First-principles data

HSE06 run on V₃Ta₂TiC₃ (space group P3m1), substitutional manganese impurity at the vanadium site (Mn_V) (site 1 of 3), 1 out of 12 finished: substitution energy = 1.29 eV
TM run on Al₃AuY₄ (space group P4/mmm), (110) face, 10.1 Å thick film finished: calculated band gap = 0.00 eV